LDA gives a (100) slab of orthorhombic ordered AlP0.6Sb0.4 (Imm2) (6.1 Å thick) (remark: doubtful: it includes the strain energy of another functional's geometry) a surface energy of 0.90 J/m2. PBEsol gives a (001) slab of cubic SiN2 (Pa-3) (4.4 Å thick) a surface energy of 2.38 J/m2.